crystal, space group, system, functional, result
BAs₃N, P1, "neutral missing nitrogen atom, under nitrogen-rich conditions", r2SCAN meta-GGA, E_f 7.7 eV
HfNTe, R3̄m, -, r2SCAN meta-GGA, mean atomic volume 21 A^3/atom
Zr₃Co₄Ge₂Si₂, Immm, -, r2SCAN meta-GGA, compression modulus 162 GPa
GdPd₁₅PSe₃₁, P1, -, r2SCAN+rVV10, heat of formation -0.4 eV atom⁻¹